Computed values

At the DFT-r2SCAN level, Pb2HfTiO6 [I4mm, no. 107] shows a density-of-states mass of conduction electrons of 2.4 m₀, a CB effective density of states at 300 K of 9.1e+19 cm^-3, an energy separation between the two lowest conduction bands of 0.17 eV, a m_h* of 0.58 m₀, a DOS effective mass m*_DOS (holes) of 1.0 m₀ and a N_v at 300 K of 2.5e+19 cm^-3.
According to r²SCAN+U+rVV10, Zn2CoCl6 [C2/c] has a V_zz at the Zn nucleus of 2.20 ×10²¹ V/m², a η of the EFG at Zn of 0.26, a magnitude of the Zn quadrupole coupling constant of 6.48 MHz, a highest Zn NQR frequency of 1.92 MHz, a V_zz at the Co nucleus of 3.57 ×10²¹ V/m² and a η of the EFG at Co of 0.30.
According to DFT-r2SCAN, TaRuRhIn [F-43m, no. 216] has a Ru spin moment magnitude (with SOC) of 0.41 μB, a Rh spin moment magnitude (with SOC) of 0.40 μB and a net spin magnetisation including spin-orbit coupling of 0.88 μB per formula unit.
According to DFT-r2SCAN, Ba8RhAu3 [C222, no. 21] has a V_zz at the Rh nucleus of -0.91 ×10²¹ V/m² and a η of the EFG at Rh of 0.45.
At the DFT-r2SCAN level, Y4ScIn5 [P4/mmm, no. 123] shows a formation energy from the elements of -0.58 eV/atom.
According to DFT-r2SCAN, Zr2Cd [I4/mmm, no. 139] has a position of the reflectivity dip of 520 nm and a reflectivity at the dip of 53 %.
At the DFT-HSE06 level, NiPt2F8 [C2/m, no. 12] shows a calculated E_g (direct) of 2.92 eV.
At the DFT-r2SCAN level, ordered Ta0.75Nb0.25 [P4/mmm, no. 123] shows a mean net atomic charge of Ta from Bader analysis of -0.05 e and a mean net atomic charge of Nb from Bader analysis of 0.16 e.
According to DFT-r2SCAN, Ba3Zn2Si2 [C2/m, no. 12] (remark: metallic, and in good metals electrons carry most of the heat) has a Pugh ratio (K/G) of 2.23, a longitudinal speed of sound of 3.13 km/s, a shear wave velocity of 1.66 km/s, a v_m of 1.86 km/s, a characteristic Debye temperature Θ of 177 K and a minimum lattice thermal conductivity of 0.37 W m-1 K-1.
At the r²SCAN+rVV10 level, Na2TlRhCl6 [R3, no. 146] shows an E_hull of 67 meV atom⁻¹, a cohesive energy per atom of 3.26 eV/atom, a D_calc of 3.75 g cm⁻³ and an E_form (SOC) of -1.409 eV/atom.
At the r²SCAN+rVV10 shifted to the HSE06 gap level, Ba(AsF6)2 [P-1, no. 2] shows a direct absorption edge (α = 1 μm⁻¹) of 8.30 eV, a calculated absorption threshold measured from the band-gap energy of 0.28 eV, a direct absorption edge (α = 10 μm⁻¹) of 8.73 eV, a direct contribution to the absorption coefficient at 589 nm of 0.00 per μm and a theoretical maximum power conversion efficiency of a 0.5 μm thick solar cell from direct absorption of 0.0 %.
According to r²SCAN shifted to the HSE06 gap, Bi3O4At [P4/mmm] has an ordinary refractive index at 589 nm of 3.09 and a real part of the refractive index for E ∥ c at 589 nm of 2.74.
According to r²SCAN+rVV10, KGdSe2 [R-3m] has an E_hull of 0.0 meV atom⁻¹, a cohesive energy per atom of 4.68 eV/atom and a D_calc of 5.05 g cm⁻³.
At the DFT-r2SCAN level, Sc3Co2Pt [P4/mmm, no. 123] shows a reflectance at a wavelength of 450 nm of 48 %, a reflectance at a wavelength of 550 nm of 45 %, a reflectance at a wavelength of 633 nm of 44 % and a reflectance at a wavelength of 650 nm of 44 %.
At the DFT-r2SCAN level, Y4PtIn [F-43m] shows an imaginary part of the dielectric constant due to interband transitions at 0.5 eV of 57, an imaginary part of the dielectric constant due to interband transitions at 0.75 eV of 36, an imaginary part of the dielectric constant due to interband transitions at 1 eV of 29, an imaginary part of the dielectric constant due to interband transitions at 1.25 eV of 29, an imaginary part of the dielectric constant due to interband transitions at 1.5 eV of 23 and an imaginary part of the dielectric constant due to interband transitions at 2 eV of 18.
At the DFT-r2SCAN level, the Mössbauer signal from 151Eu nuclei in EuMo6S8 [R-3, no. 148] shows a Eu Mössbauer isomer shift with respect to EuF3 of -9.7 mm/s, a signed quadrupole coupling constant (QCC) of Eu of -18.94 mm/s, a V_zz at the Eu nucleus of -15.1 ×10²¹ V/m² and a η of the EFG at Eu of 0.02.